Calculated properties

As3AuTh4 [R-3m], (01-15) face by r²SCAN+rVV10 -> electron work function 3.10 eV
Au3InRb2 [Pmma], (001) face by DFT (r2SCAN) -> electron work function 3.17 eV
Ca2N4TiV [P21/m], (012) face by DFT (r2SCAN) -> electron work function 2.49 eV
MnFe2B [Pnma], (201) surface by DFT-PBEsol -> electron work function 4.68 eV
Fe3RuY2 [R-3m], (02-21) face by DFT (r2SCAN) -> electron work function 3.26 eV
CoCrErSi2 [P4/nmm], (100) face by DFT (r2SCAN) -> electron work function 4.17 eV
NaNi4O8 [C2/m], (100) face by DFT (r2SCAN) -> electron work function 5.37 eV
NiPd2 [I4/mmm], (105) surface by DFT (r2SCAN) -> electron work function 4.70 eV
MnTe2 [Pnnm], (110) surface by DFT (r2SCAN) -> electron work function 5.36 eV
B6Be2Nb3Ti [P6/mmm], (10-11) face by DFT (r2SCAN) -> electron work function 3.98 eV
Fe3Nb2Ru2Sb5Ti3 [Imm2], (010) face by DFT-PBEsol -> electron work function 4.43 eV
FeNi3 [P63/mmc], (0001) face by DFT (r2SCAN) -> electron work function 5.08 eV
RhTe2V [P21/m], (100) face by r²SCAN+rVV10 -> electron work function 4.86 eV
RbCdInBi2 [P2/m], (001) surface by r²SCAN+rVV10 -> electron work function 1.51 eV
OPb3Zr5 [P63/mcm], (0001) face by DFT (r2SCAN) -> electron work function 3.31 eV
BW2 [I4/mcm], (103) face by DFT-PBEsol -> electron work function 4.74 eV
As3Sc4 [Pnma], (111) face by r²SCAN+rVV10 -> electron work function 3.28 eV
LiNi4O8 [F-43m], (100) face by DFT (r2SCAN) -> electron work function 6.54 eV
BiCdNa [Pnma], (010) face by r²SCAN+rVV10 -> electron work function 3.72 eV
GeNi9 [Cmmm], (151) face by DFT (r2SCAN) -> electron work function 4.88 eV
Hf2Si [Pnma], (103) surface by DFT (r2SCAN) -> electron work function 3.81 eV
TcW4 [I4/m], (431) face by DFT (r2SCAN) -> electron work function 4.35 eV
ordered NiSe0.25S0.75 [P-6m2], (0001) face by DFT (r2SCAN) -> electron work function 5.52 eV
C2Cr2GaNb [P63/mmc], (10-12) face by DFT (r2SCAN) -> electron work function 4.06 eV
Fe2GaV [Fm-3m], (110) face by DFT (r2SCAN) -> electron work function 4.74 eV
NbFe2 [Fd-3m], (210) surface by r²SCAN+rVV10 -> electron work function 4.02 eV
CCo2N3 [P-4m2], (100) face by DFT (r2SCAN) -> electron work function 5.12 eV
WCoB [Pnma], (013) surface, no spin by DFT (r2SCAN) -> electron work function 4.75 eV
BePV2 [P21/m], (100) face by DFT (r2SCAN) -> electron work function 4.58 eV
Al2GeMn2Ru [P4/mmm], (001) face by DFT (r2SCAN) -> electron work function 5.13 eV
Ti2Pd2In [P4/mbm], (210) surface by DFT (r2SCAN) -> electron work function 4.34 eV
Nb6NiCu [Pm-3], (321) surface by DFT (r2SCAN) -> electron work function 3.84 eV